Calculations on GaN in the flat-layer P6_3/mmc-type hexagonal structure (planarity imposed), 8.33% of cation sites occupied by B (epitaxially strained to the (0001) plane of the wurtzite phase at -1% biaxial strain, single Ga₄₄B₄N₄₈ SQS) with HSE06 on r2SCAN+rVV10 geometries (remark: this method missed its lab check) yield a calculated band gap (counting any defect levels) of 3.62 eV.
With HSE06 on r2SCAN+rVV10 geometries, we obtain for Y,Mo-codoped polar orthorhombic ZrO₂ (Pca2₁) with 12.5% Y and 6.25% Mo on the cation sites (σ = 0, Zr₂₆Y₄Mo₂O₆₄ SQS (one configuration), homogeneous P reversal through Pbcm, O anions traversing the metal planes) a calculated band gap (at the transition state) of 2.47 eV.
With DD-PBE0 on r2SCAN+rVV10 geometries, we obtain for a rutile TiO₂/ZrO₂ (001) superlattice (5 and 1 cation planes in turn, stress-free, space group Cmcm) (remark: not checked against measurements; the rutile cell can't hold a distortion that may lower it) a calculated band gap of 3.30 eV.
Calculations on zinc blende ZnO with Li on 8.33% of the cation sites and In on 8.33% of the cation sites (stress-free, one quasi-random Zn40Li4In4O48 cell) with HSE06 on r2SCAN+rVV10 geometries (remark: this method missed its lab check) yield a calculated band gap (counting any defect levels) of 2.11 eV.